Calculated properties

* Si, copper at a substitutional site (Cu_Si), charge -2, spin 1/2, about Cs symmetry, nucleus: Si with 4 Si at 2.36 to 2.37 Å, 5.72 Å from the atom with the most spin, mean of 2 alike: hybrid DFT (HSE06) (remark: the isotropic part lacks core polarization) ²⁹Si A-tensor principal component of least magnitude -24.7 MHz, ²⁹Si hyperfine parameter A_2 (principal values ordered by magnitude) -25.9 MHz, largest-magnitude principal component of A(²⁹Si) -38.2 MHz